Computed values

With r2SCAN, we obtain for an O atom (bonded to 1 In, 1 Ga and 2 Zn; 3.17 Å from the defect) at an O vacancy holding one H (charge -1; as H on metal; the missing O was bonded to 1 In, 1 Ga and 1 Zn; nearest metals Ga at 1.4 Å, In at 1.7 Å, Zn at 2.2 Å, Zn at 3.3 Å and In at 3.5 Å) in amorphous InGaZnO4 (remark: not checked against measurements; a learned potential made the glass; metals trap two of the electrons, and in HSE06 such forms are almost never as stable as charge +1; without the cell's charged background, about 0.2 eV higher per unit of positive charge; with the core hole its sign may differ) an O 1s XPS binding energy shift (initial-state approximation) referenced to the mean of all O sites in the defect-free film of 0.08 eV and an initial-state contribution to the O 1s binding energy shift, referenced to the same atom with no defect present of -0.01 eV.